First-principles data

B2GP-PLYP-D3(BJ)//ωB97X-D3(BJ) predicts that the gas-phase dissociation ZrHF → ZrF + H (remark: not checked against measurements; a ground state's spin is unsure; spin-contaminated) has a bond dissociation energy at 0 K of 2.90 eV. r2SCAN+rVV10 gives tricarbonyl(trimethylenemethane)ruthenium adsorbed on a full inhibitor layer of 2,2,6,6-tetramethyl-3,5-heptanedione (enol) (bound by Hthd → C11H19O2* + ½ H2; 1.9 per nm²) on pristine Ru(0001) (slab cell with a surface area of 1.57 nm²) (remark: not checked against measurements; the adsorbed precursor has a lower state, perhaps behind a barrier) a molecular adsorption energy (negative if bound) of -0.60 eV. ωB97M-V/C-PCM//B3LYP-D4 gives NH4⁺-assisted cleavage by F⁻ of the Si–O bond in a Si(OSiH3)(OH)2-OSiH3 cluster representing SiO2 in water (explicit solvation by 3 extra waters, 1 molar etchant in preassociated form, associative channel, distinct from the lowest channel identified) (remark: this method missed its lab check) a Gibbs energy barrier at 25 °C (largest rise from the reactants or any minimum reached first) of 65.2 kJ/mol. DD-r2SCAN predicts that the (Al(Hf)–H(i)) defect complex in monoclinic HfO2 (total magnetic moment 1 μB for q = +1 and 0 μB for q = 0) (remark: the same atoms are lower as another defect; the host also self-traps holes; such values missed their lab check) has a vertical photoionization energy (hole release from charge +1) of 2.30 eV. PBE0-D3(BJ)//ωB97X-D3(BJ) predicts that the gas-phase dissociative ionization e⁻ + GaH(NMe3) → Ga(NMe3) + H⁺ + 2 e⁻ (remark: not checked against measurements) has a thermochemical threshold energy at 0 K of 16.38 eV. r²SCAN gives an O atom (bonded to 2 In and 1 Ga; 2.95 Å from the defect) at an O vacancy holding one H (charge +1; as H on metal; the missing O was bonded to 3 In and 1 Ga; nearest metals In at 2.1 Å, In at 2.4 Å, In at 2.5 Å, Ga at 3.2 Å and Ga at 3.4 Å) in amorphous ternary oxide containing indium and gallium in a mole ratio of 3 to 1 (remark: such values missed their lab check; a learned potential made the glass; includes a lasting rearrangement of the glass) a quadrupole coupling C_Q of ¹⁷O of 5.00 MHz and a field-gradient asymmetry η of 0.54. RPBE on rescaled r2SCAN geometries gives a free-standing 0.56 nm diameter [100] nanowire of NiAl (space group Pm-3m) (6 atoms per repeat, as Al3Ni3, 300 K, current along the wire) (remark: not checked against measurements; functionals differ widely on its moments; its moments gain little, and may vanish with more k-points) a ballistic conductance (Fermi level shifted by -0.2 eV) of 3.25 G₀, a ballistic conductance (Fermi level shifted by -0.1 eV) of 3.87 G₀, a ballistic conductance (Fermi level shifted by +0.1 eV) of 5.00 G₀ and a ballistic conductance (Fermi level shifted by +0.2 eV) of 5.16 G₀. PBEsol predicts that hexagonal Hf5Si3 (space group P63/mcm, No. 193) (r2SCAN-optimized geometry) has a product ρλ of resistivity and mean free path (constant mean free path, along a) of 28.9 ×10⁻¹⁶ Ω m², a product ρλ of resistivity and mean free path (constant mean free path, along c) of 16.7 ×10⁻¹⁶ Ω m² and a product ρλ of resistivity and mean free path (constant mean free path, from the conductivity's mean over directions) of 23.2 ×10⁻¹⁶ Ω m². LC-ωPBE-D3(BJ)/SMD//B3LYP-D4 gives the neutral aqueous hydrolysis of Si(SiH3)2F-H (a molecular model of silicon) at the Si–H bond (associative route in pure H₂O, 3 explicit waters in addition to the reactants) (remark: this method missed its lab check) a Gibbs energy barrier at 25 °C (largest rise from the reactants or any minimum reached first) of 73.9 kJ/mol and a log10 of the Eyring rate per bond in s⁻¹ (25 °C, in pure water) of -0.2. PBEsol (partly with r2SCAN force constants) + T-matrix and Boltzmann transport predicts that a Si(i) center in c-BP (1 × 10²⁰ neutral defects per cubic centimeter) (remark: the same calculation in r2SCAN missed its lab check; from a small supercell, whose images affect the defect strongly) has a mean phonon-defect scattering rate (1.5 THz) of 0.15 ns⁻¹, a mean phonon-defect scattering rate (2 THz) of 0.53 ns⁻¹, a mean phonon-defect scattering rate (3 THz) of 3.9 ns⁻¹, a mean phonon-defect scattering rate (4 THz) of 31 ns⁻¹, a mean phonon-defect scattering rate (6 THz) of 170 ns⁻¹ and a mean phonon-defect scattering rate (8 THz) of 140 ns⁻¹. RPBE on r2SCAN+rVV10 geometries predicts that a single Au adatom on suspended graphene with one C vacancy, biaxially stretched by 4% (remark: not checked against measurements; leaving the opening costs more) has a barrier to pass through the sheet from where it lands of 1.53 eV. PBEsol gives Ga,Ta-codoped polar orthorhombic ZrO2 (Pca2₁) with 12.5% Ga and 12.5% Ta on the cation sites (no applied stress, random alloy modelled by one Zr24Ga4Ta4O64 SQS, single-domain, axis convention: 1 the longest axis, 3 parallel to P on the fluorite-referenced branch) (remark: not checked against measurements; linear only in small strains; functionals disagree widely) a piezoelectric constant d33 of -2.6 pm/V and a piezoelectric constant d33,f of a clamped film (along c) of -6.60 pm/V. RPBE//rev-vdW-DF2 gives the reaction Mo((CH3)3CN)2(N(CH3)2)(NH3)* → Mo((CH3)3CN)2(N(CH3)2)(NH2)* + H* on Mo/N-terminated β-Mo2N(001) (remark: the program warned about an electronic state; only an estimate, as no saddle converged) an activation barrier from the adsorbed reactant of 0.70 eV. LAK on r2SCAN geometries gives an O atom (bonded to 1 In and 3 Zn; 3.40 Å from the defect) at interstitial H (charge -1; as a hydroxyl; nearest metals Zn at 2.5 Å, Zn at 2.5 Å, Zn at 2.6 Å, In at 2.7 Å and In at 2.7 Å) in amorphous indium gallium zinc oxide with an atomic ratio of In:Ga:Zn = 2:1:3 (remark: such values missed their lab check; a learned potential made the glass; metals trap two of the electrons, and in HSE06 such forms are almost never as stable as charge +1; includes a lasting rearrangement of the glass; the sign means little, as η is near 1) a quadrupole coupling C_Q of ¹⁷O of -2.72 MHz. rev-vdW-DF2 predicts that an adlayer of dmap on Ni/Si-terminated NiSi(010) (axes b < a < c) (1.16 nm² cell, dmap: 1-dimethylamino-2-propoxide) has a work function (0.9 per nm²) of 3.62 eV, a mean Bader charge per adsorbate (0.9 per nm²) of -0.83 e, a work function (1.7 per nm²) of 2.99 eV, a mean Bader charge per adsorbate (1.7 per nm²) of -0.88 e, a work function (2.6 per nm²) of 2.78 eV and a mean Bader charge per adsorbate (2.6 per nm²) of -0.86 e. r²SCAN gives the (B(Si)–C(O)) defect complex in α-quartz SiO2 (space group P3221, No. 154) (C1-symmetric defect with net charge +1) a mean distance from B to 2 O neighbours (for the defect's B) of 1.337 Å, a bond length C-O (at the defect) of 1.278 Å and a net spin moment of 0 μB. optB88-vdW//rev-vdW-DF2 gives N(CH3)2* on Si-terminated NbSi2(10-12) (remark: the same calculation in rev-vdW-DF2 missed its lab check) a formation energy (against CH4(g), NH3(g) and H2(g)) of 0.50 eV. HSE06 on r2SCAN+rVV10 geometries predicts that Y-substituted Pbca Hf0.5Zr0.5O2 (antipolar orthorhombic), Y/(all cations) = 6.25%, compensating O vacancy site fraction = 1.56% (lattice-matched to the polar phase's (001) plane under -1% biaxial strain, own minimum-energy orientation, cation disorder from a single Hf15Zr15Y2O63 SQS) (remark: not checked against measurements) has a calculated band gap (counting any defect levels) of 5.0 eV. rev-vdW-DF2//r2SCAN+rVV10 predicts that the reaction Ru(EtCp)2 → C14H17Ru* + H* (by C-H scission, and then H2O leaves to the gas; Ru(EtCp)2 = bis(ethylcyclopentadienyl)ruthenium) at a full inhibitor layer of acetic acid (bound by AcOH + OH* → C2H3O2* + H2O; 5.6 per nm²), less one molecule per cell, on Cu2O(100) with 5.6 bridging OH per nm² (a model of copper's native oxide) (1.43 nm² cell) (remark: not checked against measurements) has a transition-state energy (relative to the separated reactants) of 1.36 eV, an activation barrier (from the adsorbed state) of 1.96 eV, a shift of the transition-state energy by the inhibitor (inhibited less uninhibited surface, each at its best site) of 0.65 eV, a reaction energy (from the separated reactants to the adsorbed products) of 0.81 eV and a reaction energy (from the separated reactants to the separated products) of 1.73 eV. r²SCAN predicts that α-V3S (r2SCAN-optimized geometry) has a ballistic conductance per area (across the (001) plane) of 0.426 ×10¹⁵ S/m², a ballistic conductance per area (across the (100) plane) of 0.306 ×10¹⁵ S/m², a ballistic conductance per area (across the (110) plane) of 0.309 ×10¹⁵ S/m², a ballistic conductance per area (across the (101) plane) of 0.410 ×10¹⁵ S/m² and a ballistic conductance per area (across the (111) plane) of 0.397 ×10¹⁵ S/m². ωB97M-V//ωB97X-D3(BJ) gives the gas-phase dissociative ionization e⁻ + GeCl3(OiPr) → GeCl2(OiPr)⁺ + Cl + 2 e⁻ (remark: not checked against measurements) a thermochemical threshold energy at 0 K of 11.70 eV. RPBE + dilute-defect thermodynamics gives a Si(Hf) center in orthorhombic HfSi (space group Pnma, No. 62) (remark: not checked against measurements) an effective formation energy at low temperature (stoichiometric crystal) of 2.86 eV. PBEsol predicts that the band of the bend of CH bonded to two C and Ru (mixed with the C-C stretch of CH bonded to two C and Ru; the 3rd highest in wavenumber of 6 such; 2 modes per cell) at the reacting site after the step Si-H* + RuCp2 → Si-Ru(C5H5)* + CpH on H/Si(100)-(2×1) at 1 ML coverage (one H on each dimerized Si) (A_cell = 1.2 nm²) (remark: not checked against measurements; the product may have lower forms; rough, from few k-points) has an infrared intensity (per cell, summed over both in-plane directions) of 12 km/mol. PBEsol on rescaled r2SCAN geometries predicts that a free-standing 1.12 nm thick (111) film of RuAl (space group Pm-3m) (13 atomic layers, both faces Al-terminated, with 6.5 N atoms/nm² adsorbed in an ordered layer on the top face) (remark: this method missed its lab check on elements' work functions) has a work function (mean of the top and bottom faces) of 4.45 eV.